Computed values

Crystal, Space group, System, Theory, Remark, Substitution energy [eV]
WTi3C4, R-3m, "Zr substituting for Ti (site 2 of 2), 1 in 12", rVV10, doubtful: it includes the strain energy of another functional's geometry, 0.5
GaAlAs2, P3m1, "Zn substituting for Ga (site 3 of 3), 1 in 9", PBEsol, -, 0.8
D019 Fe3Ga, P6_3/mmc, "Cd_Ga, 1 out of 6", MACE-MPA-0 (machine-learned potential), -, 1.8
1T-TiSe2, -, "Nb_Ti, -3.6% (0001) epitaxial strain, dopant fraction 1/9", optB88-vdW, doubtful: it includes the strain energy of another functional's geometry, 1.0